Simulation summary

Q: What does RPA@r²SCAN give for RhPtAl2 in P4/mmm (remark: doubtful: the cell and its end members may not have kept one structure)?
A: The energy relative to the composition-weighted average of RhAl and PtAl in their Pm3̄m forms is -11.95 meV atom⁻¹.

Task: estimate the HSE06 result for a neutral S-site vacancy (V_S) (site 3 of 3) in WMoS₃Te in R3m, No. 160 (24-atom supercell).
Answer: theoretical widest DOS gap near the Fermi level EF 0.416 eV, theoretical gap between the highest occupied and lowest unoccupied levels 0.416 eV, total spin moment ms of the cell 0.000 μB and largest local magnetic moment (spin contribution) 0.000 μB

Task: estimate the LDA (VWN) result for the (001) facet of Ta₂WC₃ in I4/mmm, No. 139 (19.8-Å-thick slab).
Answer: DOS within ~0.2 eV of EF 0.376 states/eV per atom

Q: What does SOGGA give for NbAu₄ in I4/mmm, No. 139?
A: The theoretical band gap is 0.0 eV.